Relaxed structures from a DFT study of Ru on Si's site at the Frank partial of interstitial type in Si (Fd-3m)

They can include metastable forms and reference structures, such as a clean host or a free molecule. Learned potentials proposed many of the starting structures, and made any amorphous part.

The defect in the dipole's cell (RuSi623), relaxed in r2SCAN:
624
Lattice="20.0514 -20.3168 -0.0005 20.2121 20.3168 -0.0013 0 0 15.3992" pbc="T T T"
Si 25.363 -12.393 0.015
Si 25.382 -10.049 0.047
Si 18.661 -9.754 0.022
Si 14.129 -9.144 0.017
Si 20.912 -9.005 0.035
Si 14.145 -6.756 0.049
Si 29.965 4.324 0.049
Si 29.973 6.673 0.005
Si 25.577 6.788 0.035
Si 18.804 9.015 0.03
Si 25.59 9.182 0.001
Si 21.052 9.767 0.012
Si 14.329 10.039 0.05
Si 14.342 12.379 0.016
Si 27.668 -9.521 0.083
Si 27.668 -7.136 0.087
Si 20.944 -6.652 0.067
Si 29.931 -6.551 0.087
Si 23.227 -5.961 0.077
Si 16.382 -5.89 0.066
Si 29.977 -4.147 0.102
Si 23.288 -3.583 0.103
Si 16.397 -3.512 0.111
Si 25.589 -2.877 0.11
Si 11.804 -2.81 0.12
Si 18.678 -2.736 0.112
Si 21.059 2.748 0.108
Si 27.961 2.868 0.104
Si 23.34 3.527 0.095
Si 16.461 3.598 0.125
Si 23.344 5.909 0.055
Si 16.503 5.973 0.087
Si 9.78 6.555 0.121
Si 18.783 6.664 0.066
Si 12.045 7.135 0.105
Si 12.042 9.517 0.083
Si 25.677 -0.453 0.171
Si 18.732 -0.365 0.173
Si 28.001 0.325 0.231
Si 21.013 0.376 0.161
Si 14.172 2.89 0.156
Si 9.758 4.158 0.171
Si 14.18 0.47 0.27
Si 11.915 -0.296 0.424
Si 8.284 -1.336 1.476
Si 31.539 1.599 1.467
Si 5.994 -1.136 1.603
Si 33.624 -1.089 1.626
Si 35.751 -1.931 1.734
Si 5.938 1.125 1.661
Si 33.771 1.175 1.7
Si 3.827 1.954 1.746
Si 37.783 1.978 1.744
Si 22.066 18.347 1.737
Si 19.722 -19.147 1.755
Si 6.385 -4.763 1.845
Si 8.503 -3.63 1.845
Si 22.128 16.006 1.838
Si 19.915 19.158 1.76
Si 24.115 -16.064 1.875
Si 17.564 -15.996 1.861
Si 19.759 -15.204 1.869
Si 26.445 -13.254 1.939
Si 13.114 -13.15 1.896
Si 19.761 -12.871 1.908
Si 15.292 -12.197 1.908
Si 21.995 -12.143 1.922
Si 15.293 -9.847 1.937
Si 10.814 -9.548 1.913
Si 10.861 -7.175 1.9
Si 33.342 -4.747 1.895
Si 35.627 -4.24 1.869
Si 31.225 3.825 1.942
Si 6.361 4.737 1.898
Si 33.353 4.855 1.875
Si 28.827 7.271 1.939
Si 22.203 9.029 1.94
Si 28.884 9.637 1.92
Si 24.431 9.889 1.924
Si 17.709 12.147 1.914
Si 24.435 12.247 1.888
Si 19.942 12.878 1.895
Si 13.258 13.246 1.938
Si 26.617 13.228 1.873
Si 19.936 15.209 1.857
Si 28.746 -10.444 2.013
Si 22.022 -9.806 1.957
Si 24.298 -9.178 1.973
Si 17.521 -9.002 1.951
Si 31.004 -7.492 2.004
Si 24.327 -6.813 2
Si 17.539 -6.642 1.985
Si 26.608 -6.194 2.015
Si 12.986 -6.021 1.977
Si 19.803 -5.872 1.995
Si 26.665 -3.784 2.035
Si 12.975 -3.588 2.036
Si 19.842 -3.509 2.028
Si 22.137 -2.782 2.031
Si 15.238 -2.733 2.043
Si 24.505 2.75 2.022
Si 19.9 3.526 2.028
Si 26.759 3.621 2.016
Si 19.927 5.889 1.993
Si 26.73 6.061 1.969
Si 13.112 6.2 2.034
Si 22.19 6.666 1.976
Si 15.395 6.816 2.01
Si 8.698 7.492 2.03
Si 15.417 9.177 1.976
Si 17.69 9.811 1.952
Si 10.96 10.442 2.008
Si 28.946 -3.134 2.063
Si 22.198 -0.406 2.067
Si 24.493 0.349 2.084
Si 17.585 0.419 2.103
Si 17.61 2.794 2.051
Si 10.793 3.151 2.13
Si 13.074 3.793 2.072
Si 15.315 -0.34 2.166
Si 28.874 -0.68 2.296
Si 10.87 0.714 2.426
Si 30.889 0.152 3.197
Si 8.812 -0.067 3.339
Si 5.014 -1.928 3.551
Si 32.516 -1.543 3.601
Si 7.133 1.595 3.584
Si 34.715 1.969 3.635
Si 20.734 -18.345 3.694
Si 2.856 -1.16 3.656
Si 36.798 -1.144 3.654
Si 2.822 1.153 3.671
Si 36.842 1.169 3.69
Si 18.89 18.352 3.682
Si 20.829 -16.003 3.79
Si 23.047 -15.266 3.804
Si 16.481 -15.214 3.793
Si 23.081 -12.951 3.844
Si 16.445 -12.893 3.829
Si 18.656 -12.091 3.838
Si 11.964 -10.213 3.836
Si 9.71 -6.527 3.816
Si 5.182 -4.216 3.763
Si 9.727 -4.139 3.796
Si 32.252 -3.846 3.795
Si 7.442 3.878 3.821
Si 34.526 4.258 3.794
Si 29.984 6.605 3.844
Si 32.133 7.743 3.823
Si 27.737 10.275 3.844
Si 21.056 12.107 3.824
Si 27.784 12.634 3.812
Si 23.267 12.919 3.81
Si 16.616 12.957 3.833
Si 23.226 15.241 3.769
Si 16.645 15.273 3.794
Si 18.86 16.009 3.776
Si 25.361 -12.394 3.865
Si 25.38 -10.05 3.896
Si 18.662 -9.75 3.872
Si 27.665 -9.522 3.933
Si 14.128 -9.152 3.866
Si 20.911 -9.005 3.885
Si 27.664 -7.139 3.939
Si 14.145 -6.762 3.898
Si 20.939 -6.654 3.917
Si 29.926 -6.554 3.942
Si 23.218 -5.967 3.928
Si 16.382 -5.893 3.914
Si 23.338 3.527 3.942
Si 29.961 4.228 3.862
Si 23.341 5.909 3.905
Si 16.505 5.97 3.936
Si 18.784 6.663 3.916
Si 25.571 6.793 3.891
Si 18.806 9.014 3.879
Si 25.585 9.187 3.856
Si 12.042 9.518 3.931
Si 21.055 9.766 3.863
Si 14.328 10.045 3.897
Si 14.34 12.388 3.861
Si 29.944 -4.154 3.971
Si 23.27 -3.591 3.957
Si 16.398 -3.514 3.958
Si 25.559 -2.884 3.97
Si 11.804 -2.809 3.972
Si 18.681 -2.737 3.957
Si 18.742 -0.366 4.009
Si 21.028 0.375 3.989
Si 21.058 2.748 3.954
Si 27.916 2.841 3.953
Si 14.173 2.89 4.005
Si 16.462 3.596 3.974
Si 9.757 4.158 4.02
Si 9.779 6.555 3.97
Si 12.044 7.136 3.954
Si 25.561 -0.46 4.067
Si 14.179 0.47 4.118
Si 27.824 0.31 4.172
Si 11.915 -0.296 4.273
Si 8.28 -1.336 5.327
Si 31.385 1.377 5.262
Si 5.99 -1.135 5.455
Si 33.715 -1.094 5.542
Si 5.925 1.126 5.516
Si 33.666 1.168 5.49
Si 19.744 -19.15 5.631
Si 35.82 -1.941 5.591
Si 3.809 1.952 5.607
Si 37.819 1.983 5.629
Si 22.055 18.348 5.59
Si 19.902 19.155 5.61
Si 24.112 -16.067 5.728
Si 17.563 -15.991 5.713
Si 19.757 -15.202 5.721
Si 13.088 -13.193 5.744
Si 10.862 -7.184 5.749
Si 6.384 -4.762 5.704
Si 33.327 -4.722 5.725
Si 35.622 -4.244 5.712
Si 8.502 -3.629 5.699
Si 31.199 3.66 5.733
Si 6.358 4.735 5.749
Si 33.311 4.799 5.723
Si 24.434 12.248 5.742
Si 19.941 12.88 5.744
Si 26.616 13.228 5.736
Si 19.938 15.212 5.704
Si 22.129 16.007 5.688
Si 26.442 -13.256 5.789
Si 19.76 -12.87 5.759
Si 15.272 -12.222 5.756
Si 21.994 -12.145 5.773
Si 15.282 -9.866 5.787
Si 22.018 -9.81 5.807
Si 10.815 -9.562 5.76
Si 24.293 -9.185 5.823
Si 17.511 -9.014 5.801
Si 17.53 -6.652 5.835
Si 12.986 -6.026 5.827
Si 19.793 -5.881 5.845
Si 19.928 5.888 5.843
Si 26.728 6.051 5.819
Si 22.19 6.665 5.828
Si 28.841 7.235 5.777
Si 22.203 9.028 5.792
Si 15.417 9.177 5.821
Si 28.89 9.61 5.765
Si 17.69 9.813 5.8
Si 24.43 9.89 5.78
Si 17.708 12.15 5.759
Si 13.252 13.263 5.776
Si 28.745 -10.447 5.861
Si 31.003 -7.499 5.854
Si 24.317 -6.822 5.851
Si 26.596 -6.206 5.867
Si 26.634 -3.8 5.891
Si 12.976 -3.591 5.885
Si 19.829 -3.518 5.879
Si 28.911 -3.157 5.929
Si 22.118 -2.789 5.885
Si 15.24 -2.736 5.891
Si 22.141 -0.412 5.931
Si 17.59 0.417 5.945
Si 24.483 2.747 5.878
Si 17.61 2.792 5.9
Si 19.9 3.524 5.878
Si 26.741 3.611 5.87
Si 13.075 3.793 5.921
Si 13.113 6.2 5.882
Si 15.396 6.815 5.857
Si 8.696 7.49 5.879
Si 10.96 10.438 5.856
Si 15.318 -0.341 6.011
Si 24.405 0.348 5.961
Si 10.794 3.15 5.979
Si 28.821 -0.715 6.182
Si 10.874 0.713 6.275
Si 30.847 0.089 7.127
Si 8.817 -0.065 7.186
Si 5.008 -1.921 7.403
Si 7.14 1.596 7.428
Si 32.507 -1.572 7.46
Si 2.848 -1.158 7.508
Si 36.8 -1.142 7.527
Si 2.811 1.154 7.541
Si 36.773 1.171 7.526
Si 34.62 1.946 7.453
Si 18.892 18.354 7.547
Si 20.72 -18.346 7.576
Si 20.822 -16.004 7.644
Si 16.464 -15.226 7.642
Si 5.175 -4.208 7.615
Si 9.73 -4.145 7.645
Si 34.506 4.239 7.642
Si 23.222 15.243 7.621
Si 16.646 15.268 7.635
Si 18.858 16.01 7.622
Si 23.042 -15.268 7.656
Si 23.078 -12.954 7.695
Si 16.432 -12.904 7.678
Si 25.358 -12.399 7.715
Si 18.645 -12.099 7.687
Si 11.961 -10.227 7.685
Si 25.376 -10.056 7.746
Si 18.654 -9.759 7.722
Si 14.123 -9.161 7.715
Si 20.903 -9.013 7.735
Si 14.142 -6.769 7.748
Si 9.713 -6.536 7.665
Si 32.248 -3.87 7.652
Si 7.443 3.879 7.669
Si 29.974 4.155 7.685
Si 29.999 6.551 7.681
Si 25.577 6.787 7.745
Si 32.127 7.726 7.671
Si 18.805 9.014 7.728
Si 25.59 9.179 7.708
Si 21.052 9.767 7.712
Si 14.328 10.044 7.739
Si 27.754 10.242 7.7
Si 21.052 12.109 7.673
Si 14.341 12.388 7.696
Si 27.792 12.611 7.665
Si 23.263 12.921 7.661
Si 16.617 12.953 7.68
Si 27.661 -9.53 7.782
Si 27.658 -7.149 7.789
Si 20.929 -6.662 7.767
Si 29.922 -6.569 7.791
Si 23.207 -5.978 7.779
Si 16.378 -5.898 7.765
Si 29.935 -4.175 7.823
Si 23.252 -3.602 7.809
Si 16.393 -3.518 7.81
Si 25.536 -2.899 7.826
Si 11.806 -2.812 7.821
Si 18.674 -2.74 7.81
Si 21.051 2.747 7.808
Si 27.9 2.816 7.802
Si 23.33 3.528 7.799
Si 16.463 3.594 7.824
Si 23.342 5.909 7.758
Si 16.504 5.969 7.784
Si 9.78 6.554 7.819
Si 18.783 6.662 7.765
Si 12.045 7.134 7.802
Si 12.043 9.515 7.778
Si 25.507 -0.474 7.911
Si 18.72 -0.369 7.866
Si 20.993 0.374 7.851
Si 14.174 2.889 7.855
Si 9.758 4.158 7.87
Si 27.756 0.285 8.023
Si 14.185 0.469 7.967
Si 11.92 -0.298 8.122
Si 8.284 -1.336 9.173
Si 31.329 1.315 9.171
Si 5.995 -1.134 9.302
Si 35.783 -1.948 9.448
Si 33.671 -1.089 9.425
Si 5.946 1.127 9.362
Si 33.616 1.17 9.355
Si 22.055 18.351 9.445
Si 19.671 -19.146 9.494
Si 6.384 -4.759 9.546
Si 8.503 -3.628 9.544
Si 3.836 1.954 9.451
Si 37.715 1.972 9.497
Si 22.123 16.009 9.539
Si 19.901 19.16 9.469
Si 24.115 -16.063 9.576
Si 17.541 -16 9.566
Si 19.741 -15.211 9.573
Si 26.444 -13.256 9.639
Si 13.08 -13.206 9.594
Si 19.748 -12.879 9.609
Si 15.264 -12.231 9.607
Si 21.984 -12.154 9.622
Si 15.278 -9.873 9.637
Si 10.816 -9.576 9.611
Si 10.862 -7.194 9.599
Si 33.343 -4.759 9.561
Si 35.628 -4.254 9.556
Si 31.196 3.612 9.588
Si 6.361 4.736 9.598
Si 33.297 4.783 9.574
Si 28.878 7.165 9.644
Si 22.201 9.028 9.641
Si 28.908 9.561 9.623
Si 17.69 9.81 9.649
Si 24.428 9.889 9.626
Si 17.707 12.146 9.608
Si 24.433 12.247 9.589
Si 19.939 12.881 9.594
Si 13.259 13.234 9.619
Si 26.613 13.232 9.574
Si 19.931 15.214 9.554
Si 28.745 -10.449 9.711
Si 22.009 -9.819 9.657
Si 24.283 -9.197 9.673
Si 17.507 -9.018 9.651
Si 31.006 -7.508 9.702
Si 24.304 -6.838 9.701
Si 17.527 -6.657 9.686
Si 26.581 -6.23 9.716
Si 12.985 -6.031 9.677
Si 19.79 -5.885 9.697
Si 26.613 -3.833 9.74
Si 12.975 -3.594 9.736
Si 19.825 -3.521 9.732
Si 22.113 -2.793 9.74
Si 15.238 -2.737 9.743
Si 24.484 2.742 9.729
Si 19.898 3.524 9.732
Si 26.749 3.603 9.724
Si 19.926 5.888 9.694
Si 26.736 6.037 9.671
Si 13.113 6.199 9.731
Si 22.189 6.665 9.679
Si 15.395 6.815 9.705
Si 8.697 7.49 9.729
Si 15.416 9.177 9.666
Si 10.961 10.432 9.705
Si 28.88 -3.196 9.77
Si 22.122 -0.415 9.781
Si 24.378 0.344 9.81
Si 17.585 0.417 9.806
Si 17.608 2.793 9.753
Si 10.795 3.15 9.829
Si 13.076 3.793 9.771
Si 15.315 -0.342 9.866
Si 28.739 -0.774 9.972
Si 10.877 0.713 10.123
Si 30.743 -0.06 10.947
Si 8.821 -0.069 11.035
Si 5.017 -1.924 11.25
Si 7.148 1.595 11.281
Si 20.74 -18.345 11.393
Si 32.519 -1.661 11.35
Si 2.86 -1.159 11.355
Si 36.779 -1.135 11.368
Si 2.827 1.153 11.37
Si 36.657 1.176 11.419
Si 34.459 1.941 11.376
Si 18.88 18.358 11.398
Si 20.827 -16.003 11.488
Si 23.045 -15.265 11.504
Si 16.446 -15.236 11.498
Si 23.08 -12.951 11.543
Si 16.422 -12.91 11.531
Si 18.639 -12.104 11.538
Si 11.962 -10.237 11.536
Si 9.711 -6.532 11.509
Si 5.178 -4.212 11.461
Si 9.729 -4.143 11.491
Si 32.295 -3.945 11.505
Si 7.446 3.879 11.519
Si 34.475 4.241 11.508
Si 32.129 7.709 11.53
Si 27.746 10.257 11.524
Si 21.052 12.108 11.522
Si 14.343 12.377 11.549
Si 27.788 12.622 11.499
Si 16.617 12.946 11.531
Si 23.263 12.92 11.509
Si 23.223 15.242 11.467
Si 16.644 15.261 11.485
Si 18.852 16.012 11.474
Si 25.361 -12.396 11.565
Si 25.379 -10.053 11.596
Si 18.652 -9.762 11.573
Si 27.666 -9.528 11.633
Si 14.123 -9.165 11.566
Si 20.902 -9.015 11.585
Si 27.665 -7.146 11.638
Si 14.142 -6.771 11.598
Si 20.929 -6.664 11.618
Si 29.933 -6.568 11.636
Si 23.208 -5.979 11.629
Si 16.378 -5.898 11.616
Si 27.911 2.781 11.645
Si 30.036 4.024 11.602
Si 23.342 5.909 11.606
Si 16.503 5.973 11.635
Si 30.032 6.468 11.57
Si 18.782 6.663 11.616
Si 25.576 6.786 11.588
Si 18.804 9.015 11.579
Si 25.588 9.18 11.552
Si 12.043 9.514 11.63
Si 21.052 9.767 11.562
Si 14.33 10.037 11.589
Si 29.961 -4.173 11.663
Si 23.256 -3.604 11.662
Si 16.394 -3.518 11.661
Si 25.541 -2.903 11.674
Si 11.805 -2.81 11.67
Si 18.675 -2.739 11.663
Si 25.492 -0.484 11.742
Si 18.728 -0.368 11.724
Si 21.007 0.375 11.715
Si 21.055 2.747 11.661
Si 14.172 2.89 11.706
Si 23.336 3.527 11.651
Si 16.461 3.598 11.675
Si 9.76 4.158 11.719
Si 9.781 6.554 11.669
Si 12.046 7.133 11.653
Si 27.728 0.27 11.834
Si 14.182 0.47 11.82
Si 11.918 -0.297 11.973
Si 8.288 -1.337 13.023
Si 5.999 -1.135 13.151
Ru 31.392 -0.379 13.207
Si 5.942 1.126 13.209
Si 19.723 -19.149 13.307
Si 35.833 -1.976 13.3
Si 33.408 1.095 13.253
Si 3.83 1.954 13.295
Si 37.785 1.977 13.291
Si 22.063 18.347 13.288
Si 19.911 19.157 13.311
Si 24.116 -16.064 13.424
Si 17.557 -15.998 13.408
Si 19.752 -15.203 13.417
Si 10.862 -7.184 13.444
Si 6.385 -4.763 13.394
Si 33.345 -4.788 13.442
Si 35.63 -4.276 13.414
Si 8.503 -3.631 13.393
Si 33.705 -1.177 13.409
Si 6.362 4.736 13.448
Si 28.851 7.224 13.449
Si 28.895 9.603 13.443
Si 24.434 12.247 13.437
Si 19.94 12.879 13.443
Si 26.616 13.228 13.42
Si 19.932 15.211 13.402
Si 22.125 16.006 13.387
Si 26.445 -13.256 13.489
Si 13.093 -13.167 13.463
Si 19.757 -12.871 13.456
Si 15.276 -12.213 13.464
Si 21.994 -12.143 13.471
Si 15.286 -9.859 13.49
Si 22.021 -9.806 13.506
Si 10.816 -9.561 13.453
Si 24.299 -9.179 13.523
Si 17.514 -9.01 13.502
Si 24.329 -6.813 13.548
Si 17.533 -6.649 13.537
Si 12.986 -6.025 13.524
Si 19.796 -5.878 13.547
Si 33.326 4.834 13.459
Si 19.927 5.889 13.544
Si 26.737 6.045 13.514
Si 22.19 6.666 13.527
Si 22.202 9.028 13.49
Si 15.415 9.18 13.522
Si 17.69 9.812 13.501
Si 24.43 9.889 13.473
Si 17.707 12.148 13.462
Si 13.265 13.212 13.481
Si 28.745 -10.448 13.562
Si 31.005 -7.504 13.556
Si 26.616 -6.193 13.563
Si 26.685 -3.78 13.579
Si 12.975 -3.59 13.584
Si 19.833 -3.515 13.583
Si 28.981 -3.1 13.594
Si 22.123 -2.786 13.59
Si 15.238 -2.735 13.593
Si 22.159 -0.409 13.645
Si 24.503 2.744 13.579
Si 17.608 2.795 13.602
Si 19.899 3.525 13.581
Si 26.769 3.605 13.563
Si 31.248 3.67 13.599
Si 13.075 3.794 13.621
Si 13.113 6.2 13.583
Si 15.395 6.817 13.558
Si 8.698 7.489 13.58
Si 10.961 10.434 13.557
Si 29.052 -0.598 13.662
Si 15.315 -0.34 13.717
Si 24.434 0.345 13.674
Si 17.585 0.419 13.657
Si 10.794 3.151 13.679
Si 10.874 0.714 13.974
Si 31.276 1.477 14.484
Si 8.818 -0.068 14.886
Si 5.018 -1.925 15.097
Si 7.143 1.595 15.13
Si 34.612 1.893 15.115
Si 20.739 -18.343 15.237
Si 32.279 -1.592 15.2
Si 2.86 -1.159 15.202
Si 36.81 -1.151 15.232
Si 2.826 1.154 15.219
Si 36.783 1.159 15.193
Si 18.904 18.343 15.24
Si 20.829 -16.001 15.336
Si 16.469 -15.237 15.344
Si 5.179 -4.214 15.309
Si 9.729 -4.143 15.342
Si 34.519 4.2 15.342
Si 27.789 12.621 15.35
Si 23.224 15.241 15.317
Si 18.86 16.002 15.326
Si 23.047 -15.264 15.352
Si 16.437 -12.908 15.378
Si 23.083 -12.949 15.392
Si 18.65 -12.098 15.386
Si 11.963 -10.194 15.388
Si 9.712 -6.533 15.36
Si 32.308 -3.897 15.353
Si 7.444 3.878 15.37
Si 32.133 7.771 15.385
Si 27.748 10.256 15.374
Si 21.054 12.108 15.372
Si 16.617 12.95 15.386
Si 23.265 12.919 15.358
Si 16.645 15.265 15.353
